First-principles data

Crystal  Space group  Theory  Result
TiMoC  I41md, #109  DFT-HSE06  theoretical bandgap 0.0 eV
Nb2O3  R-3, #148  DFT-r2SCAN  heat of formation -2.6 eV/atom